Simulation summary

AM05 gives a neutral Ti vacancy (site 2 of 2) in ZrTi3Si8 (Amm2) (36-atom cell) a density of states within about 0.4 eV of the Fermi energy of 0.273 states/eV per atom.